Calculated properties

Compound & Case & Theory & Energy per atom referenced to the Pnma structure [meV/atom] \\
\hline
anatase-type ZrO₂ & - & rigid-ion Morse (force field) & -434.1 \\
orthorhombic YVO₃ & started as P21/c & PET-OMat-S (machine-learned potential) & 0.14 \\